Computed values

According to r²SCAN+rVV10, a (111)-oriented YbCaSi surface (F4̄3m, No. 216) has a surface energy of 0.71 J/m2.

At the r²SCAN+rVV10 level, Be2SiS4 (I-4) shows a volume of 16.7 Å³/atom.